Calculated properties

[r²SCAN] NbTaB3 [Cmcm]: spread of SC gap Δ(k) over the FS, r2SCAN = 56 %, ξ_0 (clean limit, r2SCAN) = 555 nm, λ_L (clean limit, r2SCAN) = 41 nm, λ⟨ω²⟩ (r2SCAN) = 916 meV², logarithmic average phonon frequency ω_log = 33.0 meV
[r²SCAN] Zr5HfN6 [C2/m]: spread of SC gap Δ(k) over the FS, r2SCAN = 42 %, ξ_0 (clean limit, r2SCAN) = 53 nm, λ_L (clean limit, r2SCAN) = 35 nm, λ⟨ω²⟩ (r2SCAN) = 1178 meV², logarithmic average phonon frequency ω_log = 28.4 meV